{"formula": "Zr₃MoW", "sg": "Cmcm", "xc": "HSE06", "remark": "doubtful: it includes the strain energy of another functional's geometry", "enthalpy of mixing ΔH_mix from the I4/mmm end members Zr₃W₂ and Zr₃Mo₂ [meV/atom]": 1.259}
{"formula": "NbW₄Mo₅", "sg": "P4/mmm", "case": "V_Nb⁰ defect, 40 atoms per supercell", "xc": "r2SCAN", "average DOS within approximately ±0.4 eV of the Fermi level [states/eV per atom]": 0.588}